DFT results

Formula, Case, Functional, Remark, Result
AlN, "Sb-for-N substitution, charge -1, spin 1/2, about Cs symmetry, nucleus: N with 4 Al at 1.86 to 1.92 Å, 1.92 Å from the atom with the most spin, mean of 2 alike", HSE06, -, isotropic hyperfine parameter A_iso of ¹⁴N 36.9 MHz; axial part b of the ¹⁴N hyperfine interaction (A∥ = a_iso + 2b) 2.21 MHz; e²Qq/h (¹⁴N) -1.04 MHz; quadrupole asymmetry parameter 0.07; N↑ − N↓ in the atom's Voronoi cell 0.057 electrons; atomic s spin population ρ_s (PAW sphere) 0.012 electrons
amorphous In-Ga-Zn-O (In:Ga:Zn = 1:2:1), "O atom (neighbours Ga at 1.95 Å (which has 4 O), Zn at 2.07 Å (3 O), Zn at 2.09 Å (5 O), In at 2.11 Å (4 O); 2.42 Å from the defect) at an O vacancy (charge 0; the missing O was bonded to 1 In, 1 Ga and 1 Zn; nearest metals Ga at 1.6 Å, Zn at 1.8 Å, In at 2.5 Å, Zn at 3.2 Å and Ga at 3.3 Å)", r²SCAN, not checked against measurements; a learned potential made the glass; with the core hole its sign may differ, "initial-state oxygen 1s core-electron binding energy minus its mean value in the film without defects 0.61 eV; O 1s binding energy shift in the initial-state approximation, relative to the same atom without the defect 0.51 eV"